DFT results

formula, space group, case, functional, remark, result
oxygen vacancy in amorphous indium–gallium–zinc oxide (In:Ga:Zn atomic ratio 3:1:2), -, "structure 3, 168 atoms per cell", DD-PBE0 + transition-state theory with r2SCAN prefactors, a learned potential made the glass; not checked against measurements; corrected for the glass's own relaxation, "activation energy of the defect diffusion coefficient, charge +2, 100–400 °C 1.43 eV; log10 of the diffusion pre-exponential factor D0 in cm²/s, charge state +2, 100 to 400 °C -1.2"
the aqueous equilibrium [Mg(H2O)6]²⁺ + C4H4O6²⁻ ⇌ [Mg(C4H4O6)(H2O)5] + H2O, -, "ligand, in any protonation state: L-tartrate", ωB97M-V/SMD//B3LYP-D4 with no outer waters, this method missed its lab check; the method's mean absolute error on like measurements is 8.1 log units, base-10 logarithm of the binding constant K at 25 °C 7.2; standard molar Gibbs energy of reaction at 25 °C -41.3 kJ/mol
NbH surface species on a NbSi2(10-12) slab with silicon termination, -, -, RPBE//rev-vdW-DF2, the same calculation in rev-vdW-DF2 missed its lab check; the surface itself rearranges, reaction energy for formation from Nb(s) and H2(g) 0.02 eV
O-deficient site (V_O) with added H close to the a-HfO2/a-InGaZn4O7 interface, -, 1.8 Å into the a-HfO2 from interface 1, HSE06, one site in one model; the defect moves or rebonds away from this site; a lower structure may be missing; includes a wider rearrangement of the stack; not checked against measurements, "binding energy of H relative to a free H atom (positive if bound), charge state +2 before and after binding -0.23 eV"
amorphous SiO2 with 4.1 F/nm², -, "ligand transfer F* + Al(CH3)3 → CH3* + AlF(CH3)2, which hands CH3 to a top Si atom (originally bonded to 3 O and 1 F), 1.45 nm² supercell", r2SCAN+rVV10, this method missed its lab check on barriers; one patch of a glass that a learned potential made, "intrinsic barrier from the adsorbed state 0.83 eV; transition-state energy relative to the separated reactants 0.20 eV; reverse barrier from the adsorbed products 1.59 eV; effective activation energy Ea,eff (largest uphill climb from any state to a later one, desorption included) 0.83 eV"
elementary step AlH3* + * → AlH2* + H* on Ru(0001), -, -, optB88-vdW//rev-vdW-DF2, this method puts whole depositions too far uphill, ΔEr (each adsorbed species calculated separately) 0.00 eV
aluminum-rich antiphase boundary in CsCl-type RuAl lying on (1 1 1) with a phase shift of 1/2[1 -1 1], -, -, r2SCAN, -, r_max of the interstitial voids (to the nearest nucleus) 1.73 angstrom
zinc-blende GaAs, "F-43m, cubic", "N_i center, charge 0, spin 1/2, about C2v symmetry, nucleus: Ga with 4 As at 2.43 to 2.45 Å, 5.8 Å from the atom with the most spin, mean of 4 alike", PBEsol on HSE06 geometries, -, integrated spin magnetization in the atom's Voronoi volume 0.009 electrons
AlCl2I adsorbed on the Al-terminated θ-CuAl2(001) surface, -, -, detailed balance with unit sticking on optB88-vdW//rev-vdW-DF2, the same calculation in rev-vdW-DF2 missed its lab check on binding energies, log10 k_des(200 °C) in s⁻¹ -4.5; log10 k_des(300 °C) in s⁻¹ -0.8; log10 k_des(400 °C) in s⁻¹ 1.7
unimolecular gas-phase decomposition of IrH(PF3)2 to IrH(PF3) + PF3, -, -, r2SCAN-D4//ωB97X-D3(BJ), not checked against measurements, "bond strength (BDE, 0 K) 2.15 eV"
"Si–O cleavage by HF at SiF2-O in the SiF2O(SiH2O) ring (strained-SiO2 cluster model, aqueous)", -, "microsolvated by 3 extra waters, 1 mol/L etchant, associative route", DLPNO-CCSD(T)/CBS//B3LYP-D4 plus ωB97M-V/SMD solvation, "this method missed its lab check; no saddle was found, so a constrained structure stands in for it", G(TS1) − ΣG(isolated reactants) at 25 °C (Si–O bond formation and 2 H transfers) 34.6 kJ/mol
amorphous InGaZnO4 (cooled at 270 K/ps), -, "Ga atom (bonded to 4 O at 1.82 to 1.90 Å), defect-free, quenched sample 1", r2SCAN, such values missed their lab check; a learned potential made the glass, nuclear quadrupole coupling constant C_Q of ⁷¹Ga 15.3 MHz; electric field gradient asymmetry parameter 0.48
a-Si3N4 substrate with 4.3 NH2 and 4.3 NH per nm² after the Mo(cht)(CO)3 precursor has reacted to give surface-bound Mo(cht)(CO)2 and free CO, -, "reaction Mo(cht)(CO)2* + H2 → Mo(cht)(CO)2(H2) (which leaves the surface), lateral cell area 1.16 nm², under 10 Pa of gas", transition-state theory on HSE06-D3(BJ)//r2SCAN+rVV10, not checked against measurements; its edge-sharing tetrahedra may be unusually reactive; one patch of a glass that a learned potential made; the slab has a lower form, "Arrhenius activation energy of the gaseous product's desorption step, 250 °C 0.64 eV; log10[k_des(product) (s⁻¹)] at 250 °C 11.4"
"N-doped 4H-SiC (P6₃mc, 3.0×10²¹ cm⁻³, 6.25% of C sites substituted)", -, "r2SCAN cell dimensions of the dopant-free crystal, periodic neutral dopants, k site 4-fold coordinated by Si, local point group 3m, spin-orbit effects excluded", r2SCAN, "not checked against measurements; another form is close in energy, and other methods may prefer it", free electrons per dopant 1
"O-deficient, Be-doped monoclinic ZrO2 (P21/c), 3.12% of cation sites holding Be and 1.56% of O sites empty for charge neutrality", -, "zero stress, one Zr31BeO63 special quasirandom structure (SQS)", HSE06, not checked against measurements, average high-frequency dielectric constant ε∞ 4.44
reaction Ir(hfac)(CO)2* + H* → Ir(CO)2* + Hhfac* on Ir(111), -, "Hhfac: hexafluoroacetylacetone (enol), hfac: hexafluoroacetylacetonate", harmonic transition-state theory on RPBE//rev-vdW-DF2, "the saddle is only one stage's, and another may be higher; DFT didn't follow the whole path", "log10(kf/s⁻¹) at 200 °C, per site at unit coverages 1.4; log10(kf/s⁻¹) at 300 °C, per site at unit coverages 3.4; log10(kf/s⁻¹) at 400 °C, per site at unit coverages 4.8; log10 of the site-normalized backward rate constant in s⁻¹ at unit coverages, 300 °C 2.3"
LaCl3(10-10) slab, -, "reaction La* + Cl* + Hacac(g) → La(acac)* + HCl(g) at a top La atom (originally bonded to 8 Cl), 1.96 nm² supercell", HSE06-D3(BJ)//r2SCAN+rVV10, not checked against measurements, energy change on ligand uptake -0.27 eV
dissociation of adsorbed cyclo[C(CH2CH3)CH2CH2CH2CH2] into cyclo[C(CH2CH3)CH2CH2CH2CH]* and H* on Co(0001), -, -, r2SCAN+rVV10//rev-vdW-DF2, not checked against measurements, ΔEr (each adsorbed species calculated separately) -0.95 eV
reaction C2H2* → 2 CH* on Si-terminated tetragonal MoSi2(112) precovered with 7.3 Si per nm², -, supercell area of 1.24 nm², rev-vdW-DF2, "this method missed its lab check on clean surfaces' barriers; the barrier may be too high, as the path starts above the reactants' lowest state; the surface itself rearranges; counts from the reactant's rearranged layer; the top may be too high, as its layer is in a higher form than the reactant's; the search may have missed a lower arrangement of the layer", "reverse reaction barrier with respect to separately adsorbed products 1.61 eV; apparent activation energy relative to the gas-phase reactant -0.60 eV; coverage-induced shift of the transition-state energy from its clean-surface value, both relative to the gas phase 0.64 eV"
ordered Hf0.5Zr0.5O2, "Pc, monoclinic", "C_O center, ferroelectric orthorhombic phase with alternating (001) planes of Hf and Zr, q = +2, at the O site neighboring 2 Hf at 2.12–2.24 Å and 2 Zr at 2.15–2.26 Å", r2SCAN, -, Bader charge of one O atom 3.8 Å from the defect center -1.31 e; Bader charge of one O atom 4.9 Å from the defect center -1.30 e; Bader charge of one Zr atom 5.1 Å from the defect center 2.69 e
CrSi2-type TaGe2, -, r2SCAN-optimized geometry, PBEsol + Boltzmann transport with a constant mean free path, the same calculation in r2SCAN missed its lab check, "weak-field ordinary Hall coefficient at 295 K with the magnetic field along the a axis 3.79 ×10⁻¹⁰ m³/C; normal Hall coefficient at 295 K in a weak magnetic field parallel to c (negative for n-type conduction) 4.18 ×10⁻¹⁰ m³/C; ordinary RH at 295 K (low-field limit, directional average, negative if electron-like) 3.92 ×10⁻¹⁰ m³/C"
a-InGaZnO (In:Ga:Zn = 5:1:6), -, "Zn atom (neighbours O at 1.95, 1.99, 2.04 and 2.44 Å; nearest metal Zn at 2.97 Å; 1.84 Å from the defect) at an O vacancy (charge +1; the missing O was bonded to 4 Zn; nearest metals Zn at 1.8 Å, Zn at 1.8 Å, Zn at 1.9 Å, Zn at 2.1 Å and Ga at 3.4 Å)", r2SCAN, a learned potential made the glass; it may ionize in a larger cell; this form is never the stable one in HSE06, s-orbital spin population in the atom's PAW sphere 0.031 electrons; α minus β p-electron population in the atom's PAW sphere 0.031 electrons; d spin density integrated over the atom's PAW sphere 0.007 electrons
Ni(Me-amd) adsorbed on Si-terminated NiSi2(111), -, "Me-amd: N,N'-dimethylacetamidinate", RPBE//rev-vdW-DF2, the same calculation in rev-vdW-DF2 missed its lab check, "E_f (vs. Ni(s), CH4(g), NH3(g), H2(g)) 4.01 eV"
monoclinic ZrO2, "P2_1/c, monoclinic", "Al_Zr center, charge +1, spin 1, about C1 symmetry, nucleus: O with 3 Zr at 2.03 to 2.21 Å, 2.73 Å from the atom with the most spin", HSE06, "a lower, rearranged state exists", net p-electron spin within the atom's projector augmented-wave sphere 0.045 electrons
amorphous TiO2 film surface with an areal OH density of 4.1/nm², -, "tetrakis(dimethylamido)hafnium adsorbed on a full inhibitor layer of (dimethylamino)trimethylsilane (bound by SiMe3(NMe2) + H* → SiC3H9* + C2H7N; 3.4 per nm²), lateral cell area 1.46 nm², under 10 Pa of gas", transition-state theory on rev-vdW-DF2//r2SCAN+rVV10, not checked against measurements; one patch of a glass that a learned potential made; with estimated vibrations, "log10 of the equilibrium fractional coverage of the molecular (non-dissociated) precursor state at 250 °C, ignoring its reactions -10.6"
wurtzite AlN with Ca on 16.7% of the cation sites and Zr on 16.7% of the cation sites, -, "(0001) film at -1% biaxial strain, one quasi-random Al32Ca8Zr8N48 cell", r2SCAN+rVV10, -, ECN of N 3.5; mean bond distance of N to its bonded neighbours 1.941 angstrom
an N dangling bond (backed by two Si and one Ga) near the interface of Si3N4 on the polar faces of GaN, -, "1.1 Å into the amorphous Si3N4 from interface 1, the Ga face, (0001), of GaN against Si3N4, total charge 0, reaction: N-H + H′2 → N-H′ + HH′", RPBE + transition-state theory with a kT/h prefactor, one path at one site in one model; not checked against measurements, log10 of the ZPE-corrected forward rate constant in s⁻¹ at 125 °C -23.1; log10 of the ZPE-corrected forward rate constant in s⁻¹ at 400 °C -8.2; log10 of the ZPE-corrected reverse rate constant in s⁻¹ at 125 °C -23.1; log10 of the ZPE-corrected reverse rate constant in s⁻¹ at 400 °C -8.2
polar Pca2₁ orthorhombic HfO2, -, (101) layer biaxially strained by -2%, LDA, not checked against measurements, calculated band gap Eg 4.37 eV
cyclo[CH(SiI2)CHCHCHCH] on Si-terminated IrSi(011) (axes b < a < c), -, -, r2SCAN+rVV10//rev-vdW-DF2, "the same calculation in rev-vdW-DF2 missed its lab check; some starts fell apart, so it may be short-lived", ΔEf [HI(g)/SiH4(g)/CH4(g)/H2(g) reference] 1.40 eV
wurtzite ZnO, P63mc, "N on O's site next to interstitial H, charge +1, spin 1/2, about Cs symmetry, nucleus: O with 4 Zn at 1.96 to 1.98 Å, 3.22 Å from the atom with the most spin, mean of 2 alike", r2SCAN on HSE06 geometries, -, ¹⁷O CQ -0.59 MHz; integrated spin magnetization in the atom's Voronoi volume 0.031 electrons
interstitial hydrogen in amorphous gallium zinc oxide (Ga:Zn = 1:2), -, "Δμ = 0 relative to ½H2, EF = CBM, sample 2 with 156 atoms", HSE06 (relaxed in HSE06), a learned potential made the glass; not checked against measurements; includes a lasting rearrangement of the glass, formation energy of a hydroxyl with two nearby trapped electrons at the most stable site in charge state -1 0.21 eV
the reaction SiH2I2* → SiH2I* + I* on Si/Ti-terminated C54-TiSi2(131) (axes a < b < c), -, -, rev-vdW-DF2, not checked against measurements; an adsorbate has partly split, ΔEr (each adsorbed species calculated separately) -1.09 eV